r2SCAN+rVV10 predicts that ScRhSi in Pnma, no. 62 has a ρ of 6.17 g/cm3, a formation energy ΔE<sub>cp</sub> relative to the most competing phases of -77 meV/atom, a cohesive energy (E<sub>coh</sub>) of 6.12 eV per atom and a N(E<sub>F</sub>) of 0.34 per eV per atom.